DFT results

An O atom (bonded to 4 In; 3.82 Å from the defect) at interstitial H (charge -1; as a hydroxyl; nearest metals Zn at 2.4 Å, Ga at 2.5 Å, In at 2.5 Å, In at 2.8 Å and Ga at 3.2 Å) in amorphous InGaZnO4 with a low mass density of 5.53 g cm⁻³ was studied in LAK on r2SCAN geometries (remark: such values missed their lab check; a learned potential made the glass; metals trap two of the electrons, and in HSE06 such forms are almost never as stable as charge +1; includes a lasting rearrangement of the glass), where its C_Q(¹⁷O) equals -3.46 MHz.
Within rev-vdW-DF2//r2SCAN+rVV10, the reaction O-H* + HfCl4 → O-HfCl3* + HCl at a full inhibitor layer of aniline (bound by aniline + OH* → C6H6N* + H2O; 4.5 per nm²), less one molecule per cell, on amorphous Al2O3 with 7.2 OH per nm² (1.11 nm² cell) (remark: not checked against measurements; a higher saddle may lie on the way; from a constrained structure, not a true saddle; one patch of a glass that a learned potential made; the slab has a lower form) is found to have a ΔE_TS (vs. separated reactants) of -0.14 eV, an activation barrier relative to the adsorbed state of 0.96 eV and a shift of the transition-state energy by the inhibitor, inhibited less uninhibited surface, each at its best site of 1.18 eV.
The reaction Hf(CO)* + CO(g) → Hf(CO)2* at a top Hf atom (originally bonded to 6 F) on (100) surface of HfF4 (1.52 nm² supercell) was studied in ωB97M-V//r2SCAN+rVV10 (remark: not checked against measurements), where its ΔE of ligand uptake equals -0.32 eV.
Ru(EtCp)2 adsorbed on bare monoclinic WO3(001) (not dissociated, surface concentration 0.92E14 cm-2) was studied in r2SCAN+rVV10 (remark: the gap nearly closes, so it's sensitive to the cell and method), where its shortest nonbonded distance from C of the adsorbed species to W of the substrate surface equals 3.15 Å and its maximum adsorption-induced Ru–C bond length change equals 0.032 Å.
Within RPBE, H at the Ir/TaN coincidence phase boundary, (111) plane of Ir against the Ta-terminated (0001) plane of WC-type TaN (solute coverage 1 atom per 1.02 nm², 16:13 coincidence cell, 13.9° rotation, TaN strained 2.7% and 2.7%) (remark: the same calculation in r2SCAN missed its lab check; an idealized interface, with no sites tried inside the TaN; the conductor would break within itself first) is found to have a Rice-Wang change in cleavage work per impurity atom (negative when embrittling), impurity left on the Ir side of the cleaved interface of -0.34 eV.
Within r2SCAN with HSE06 band edges, P on Al's site in CuAu-ordered GaAlAs2 (space group P-4m2) (an ordered alloy, with the pure elements as reservoirs) (remark: not checked against measurements) is found to have a formation energy (E_F = E_g/2) of 3.06 eV and a thermodynamically stable charge state at E_F = E_VBM + E_g/2 of 1 e.
Ti(CH2) adsorbed on Si-terminated C49-TiSi2(021) (axes a < c < b) was studied in RPBE//rev-vdW-DF2 (remark: the same calculation in rev-vdW-DF2 missed its lab check), where its formation energy, ΔE_form, using solid Ti, CH4 gas and H2 gas as references equals 0.65 eV.
Within ωB97X-D3(BJ), the transition state of the gas-phase reaction Ru(EtCp)2 + Si(NH2)4 → Ru(NHSi(NH2)3)(EtCp) + EtCpH (singlet path; second reactant: a molecular model of an amino group; surface modeled: silicon nitride; EtCpH: 1-ethylcyclopentadiene) (remark: another of the model's groups binds in the highest saddle, which may lie too low) is found to have a length of the developing hydrogen–carbon bond of 1.32 Å and a H–C Mayer bond order (forming bond) of 0.58.
Within DD-RSH-CAM, Cl in an interstitial position (Cl_i) in tungstenite (S2W) (space group P63/mmc) is found to have a shortest Cl–S separation, defect charge +1 of 1.91 Å and a shortest Cl–S separation, defect charge -1 of 2.62 Å.
The reaction Si-H* + HfCl4 → Si-HfCl3* + HCl (ligand exchange on a hydrogen-ended surface) on Si(100)-(2×1) with H-Si-Si-H surface dimers (1.18 nm² supercell) was studied in transition-state theory on RPBE//r2SCAN+rVV10 (remark: not checked against measurements; the products lie above the transition state), where its log10 of the reaction rate per free site in s⁻¹ from the gas at 1 Torr and 100 °C equals -28.6, its log10 of the reaction rate per free site in s⁻¹ from the gas at 1 Torr and 200 °C equals -22.2, its log10 of the reaction rate per free site in s⁻¹ from the gas at 1 Torr and 300 °C equals -17.9 and its log10 of the reaction rate per free site in s⁻¹ from the gas at 1 Torr and 400 °C equals -14.9.
The removal of one surface atom as AlF3(g) on NH2/NH3-terminated AlN(0001) (3:1, one ligand on every top Al) after NH2-to-F exchange at 3.0 sites/nm² (1.00 nm² supercell) was studied in rev-vdW-DF2//r2SCAN+rVV10 (remark: not checked against measurements; an upper bound; the polar slab has an unscreened field), where its E_removal (easiest site found, any ligands from the surface) equals 8.29 eV.
Ir substituting for W in amorphous W36Si14N50 (unweighted average over sites) was studied in DFT (r2SCAN) (remark: not checked against measurements; a learned potential made the glass; some hops don't start from their lowest state; some hops end in hardly any well; the glass settled further at some sites; sites were chosen for an easy hop of the host's atom), where its E_m into a neighbouring V_W equals 1.29 eV.
An In atom (neighbours O at 2.07, 2.19, 2.22 and 2.60 Å; nearest metal Ga at 2.89 Å; 3.34 Å from the defect) with the most spin in its sphere at an O vacancy holding one H (charge 0; as H on metal; the missing O was bonded to 3 In; nearest metals In at 1.9 Å, In at 2.1 Å, Ga at 3.2 Å, In at 3.3 Å and In at 3.5 Å) in amorphous oxide of In and Ga in the atomic ratio 1:1 was studied in DFT (r2SCAN) (remark: a learned potential made the glass; it may ionize in a larger cell; this form is never the stable one in HSE06), where its integrated s spin density within the atom's PAW sphere equals 0.234 electrons, its p-projected spin density integrated over the atomic PAW sphere equals 0.066 electrons and its n_d↑ − n_d↓ in the atom's PAW sphere equals 0.002 electrons.
An O atom (bonded to 2 In and 1 Ga at 1.85 to 2.15 Å) in amorphous In-Ga-Zn oxide (In:Ga:Zn = 2:1:1) (defect-free, quenched sample 1) was studied in DFT (r2SCAN) (remark: such values missed their lab check; a learned potential made the glass), where its C_Q(¹⁷O) equals 4.44 MHz and its η_Q equals 0.51.
Within r2SCAN with semicore states, an In atom (bonded to 5 O at 2.07 to 2.19 Å) in amorphous In-Ga-Zn oxide (In:Ga:Zn = 3:2:1) (defect-free, quenched sample 1) (remark: such values missed their lab check, which had only other elements; a learned potential made the glass) is found to have a QCC C_Q for In-115 of 217 MHz.
The etch step (*O)3Si(NH2) + HF(g) → (*O)2SiF(NH2) + *OH (HF breaking the Si-O back bond) on α-cristobalite SiO2 cut along the (101) plane and hydroxylated to 4.9 Q³ Si–OH groups per nm² (cell area 1.63 nm²) was studied in HSE06-D3(BJ)//r2SCAN+rVV10 with a CCSD(T) cluster correction (remark: r2SCAN+rVV10 missed its lab check on barriers; a higher saddle may lie on the way), where its E_a (from the adsorbed state) equals 1.54 eV, its transition state energy E_TS referenced to the free reactants equals 0.86 eV and its reverse barrier height equals 0.53 eV.